Calculated properties

| Formula | System | Theory | Remark | E_B(Mg 2p3/2) (adsorbate-free surface E_vac = 0, calibrated to one experimental line) [eV] |
|---|---|---|---|---|
| pristine MgO (100) facet | surface Mg atom (bonded to 4 O, and to 2 F of the adsorbate; 0.2 Å above the adsorbate-free surface's top heavy atom) beside reacted F2 (split into 2 × F (on Mg)), coverage 0.71 × 10¹⁴ cm⁻² | HSE06 ΔSCF on r²SCAN+rVV10 geometries | its lab check passed, but had no case like this; its calibration, in a metal, may not carry over; other products may be lower | 54.20 |